DFT results

formula	system	method	remark	stable defect charge at EF = EV of 1L-MoS2 [e]	energetically favored charge state for a Fermi energy at the bottom of the conduction band of single-layer MoS2 [e]
O vacancy near the interface of amorphous Al2O3 on monolayer MoS2	z = 2.6 Å into a-Al2O3 (z = 0 at interface 2), bonding neighbors: 3 Al	TASK	one site in one model; shallow levels aren't counted; a nearby site is lower; a lower state of another sort isn't counted; a lower structure may be missing	2	1
S_O defect near the amorphous HfO2/1L MoS2 interface	z = 5.5 Å into a-HfO2 (z = 0 at interface 2), bonding neighbors: 3 Hf	HSE06+D3(BJ)	one site in one model; shallow levels aren't counted; a more oxidized form may be more stable; its depth differs with its charge	4	0.00